Benchmark for PrBi (Fm-3m)

Formation energy. Measurements give -47.8 kcal/mol, or -1.04 eV/atom (formation enthalpy, NaCl type). Calculations give -1.216 eV/atom with r²SCAN and -1.219 eV/atom with r2SCAN+rVV10.